DFT results

A pair made of scandium at the zirconium position and germanium at the zirconium position ($\mathrm{Sc_{Zr}}$–$\mathrm{Ge_{Zr}}$) in monoclinic ZrO$_{2}$ (P2$_{1}$/c, no. 14) (charge 0, spin 1/2, about C1 symmetry, nucleus: Zr with 7 O at 2.04 to 2.32 Å, 3.68 Å from the atom with the most spin) was studied in DD-PBE0 on HSE06 geometries (remark: a lower, rearranged state exists), where its ⁹¹Zr nuclear quadrupole coupling constant (NQCC) equals -30.1 MHz and its net spin within the atom's Voronoi cell equals -0.001 electrons.